Q: What does HSE06 give for Se on As's site next to a vacancy of As in zinc-blende GaAs [F-43m] (net spin 1 μB at charge -1 and 0 μB at charge -2, in a metastable form at charge -1) (remark: one charge is never the lowest (negative U); the same atoms are lower as another defect; it has rearranged away from the named sites; such barriers missed their lab check, and real ones can be far lower)?
A: The classical barrier for electron capture at charge state -1 (configuration-coordinate diagram) is 0.20 eV, the activation barrier for capture of an electron at charge -1, Marcus model is 0.49 eV and the Marcus barrier for hole capture in charge state -2 is 0.30 eV.

Q: What does r²SCAN+rVV10 give for the reaction Si-N + H2 → Si-H + H-N of one molecule with one Si-N bond in amorphous Si4O5N2 (at one 1.74 Å bond picked as typical, with the attacked Si bonded to 2 O and 2 N, and the leaving N to 3 Si at angles of 115° and 126° to the bond, at the transition state) (remark: a learned potential made the glass; the highest of 3 saddles)?
A: The Bader charge on Si at the site of attack is 3.12 e, the Bader charge of the leaving nitrogen is -2.01 e, the partial charge (Bader) on the attacking H of the molecule is -0.68 e and the q_Bader(transferred H) is 0.45 e.

Q: What does r²SCAN+rVV10 give for Ag:HfO2 in the antipolar Pbca phase, 6.25 cation% Ag, with compensating V_O on 4.69% of O sites (stress-free, Hf30Ag2O61 SQS supercell, one configuration)?
A: The mean net Bader charge of Ag is 0.64 e, the mean net Bader charge of Hf is 2.72 e and the mean net Bader charge of O is -1.36 e.

Q: What does r2SCAN give for an In atom (bonded to 5 O; to 6 O without the defect; 2.58 Å from the defect) at interstitial H (charge -1; as a hydroxyl; nearest metals Zn at 2.4 Å, In at 2.6 Å, Ga at 2.6 Å, In at 2.7 Å and In at 2.9 Å) in amorphous indium gallium zinc oxide with an atomic ratio of In:Ga:Zn = 3:1:1 (remark: such values missed their lab check, which had only other elements; a learned potential made the glass; metals trap two of the electrons, and in HSE06 such forms are almost never as stable as charge +1; includes a lasting rearrangement of the glass)?
A: The ¹¹⁵In NMR quadrupolar coupling parameter C_Q is 186 MHz and the EFG tensor asymmetry is 0.68.

Task: estimate the LAK ΔSCF on r²SCAN geometries result for an O atom (of a hydroxyl; neighbours Zn at 1.93 Å (which has 4 O), In at 2.06 Å (5 O); H at 0.972 Å; 0.97 Å from the defect) at interstitial H (charge -1; as a hydroxyl; nearest metals In at 2.5 Å, Zn at 2.7 Å, Zn at 2.7 Å, In at 3.6 Å and Ga at 3.6 Å) in low-density non-crystalline InGaZnO4 (mass density 4.75 g/cm³) (remark: a learned potential made the glass; metals trap two of the electrons, and in HSE06 such forms are almost never as stable as charge +1; without the cell's charged background, about 0.2 eV higher per unit of positive charge).
Answer: ΔEB(O 1s) with respect to the pristine-film O average 1.12 eV

Task: estimate the r2SCAN result for vacancy-assisted Mg migration in ScAl [Pm-3m] (occupying the Sc lattice site, associated with a missing Sc atom).
Answer: QB(Mg, TS) from Bader charge analysis 1.52 e, μ(Mg) at the transition state 0 Bohr magnetons, relaxation volume at the saddle point -2.5 Å^3, d_min(Mg-Al) at the TS 2.84 Å and d_min(Mg-Sc) at the TS 3.14 Å

Task: estimate the PBE0-D3(BJ)//ωB97X-D3(BJ) result for the gas-phase dissociative electron attachment e⁻ + MgCl(NiPr2) → MgCl + NiPr2⁻ (remark: not checked against measurements).
Answer: thermodynamic threshold (T = 0 K) 2.26 eV

Task: estimate the rev-vdW-DF2//r²SCAN+rVV10 result for the etch step (*O)SiF3 + Cl2(g) → *OCl + SiClF3(g) (Cl2 breaking the last Si-O back bond; once the site has reacted with 1 HF) on OH-terminated amorphous SiO2 (4.1 OH nm⁻²) (Si site, reactant r(Si-F) = 1.56, 1.57, 1.58 Å and r(Si-O) = 1.59 Å, rupture of the 1.59 Å bond, A_cell = 1.45 nm²) (remark: r2SCAN+rVV10 missed its lab check on barriers; a lower path may exist; one patch of a glass that a learned potential made; one site of one small amorphous model; the surface is metastable, as it has a lower form).
Answer: activation energy Ea with respect to the adsorbed reactant state 3.16 eV, saddle-point energy relative to the separated-reactant asymptote 2.77 eV, reverse barrier height measured from the adsorbed product state 1.74 eV and overall activation energy (maximum energy rise from any state to any later state, desorption included) 3.16 eV

Task: estimate the optB88-vdW//rev-vdW-DF2 result for the reaction Mo(CH2CHCH2)Cp(CO)2* → Mo(CH2CHCH2)(CO)2* + (Cp)* on Mo(110) precovered with 1.1 (Cp) per nm² (1.75 nm² cell) (remark: the same calculation in rev-vdW-DF2 missed its lab check on clean surfaces' barriers; it may split as it lands; the saddle has no imaginary mode on a rigid slab; a lower path may have been missed; DFT didn't follow the whole path).
Answer: activation barrier relative to the adsorbed reactant 1.88 eV

Task: estimate the RPBE on r²SCAN+rVV10 geometries result for an MFM capacitor at V = 0 (film: Pca21 Hf0.5Zr0.5O2 (001), both electrodes: Mo (110)) (8 cation planes thick, ordered alloy, bcc Mo strained to fit the film, abrupt single-domain model, polarization counted from cubic fluorite, with Ti in place of all the outermost cations at its top interface, polarized away from the top interface) (remark: not checked against measurements).
Answer: out-of-plane E-field in the film (negative if depolarizing) 2.2 MV/cm

Q: What does r²SCAN+rVV10 with HSE06 band edges give for a Pt_{Sb} center in orthorhombic Sb2Se3 [Pnma] (4c Wyckoff site, 6 Se neighbors, mean distance 2.95 Å) (remark: unreliable, as a larger cell changes the relaxation energy greatly)?
A: The reorganisation energy λ for electron capture by a centre of charge +3 is 0.31 eV and the average phonon energy for electron capture in charge state +3 is 14 meV.

Q: What does TASK on r²SCAN geometries give for ZnSe (F-43m) with Cu on 6.25% of the Zn sites (1.4×10²¹ cm⁻³) (periodic array of neutral dopants, at the undoped r2SCAN lattice, no spin-orbit coupling) (remark: not checked against measurements; its carriers are neither clearly free nor bound)?
A: The dopant-induced CB edge shift (host-core reference) is 0.075 eV, the fraction of spectral weight preserved at the conduction band edge is 99 %, the Cu-projected weight of the conduction-band edge is 1.8 % and the CB edge exchange splitting (minority spin minus majority spin) is 0.004 eV.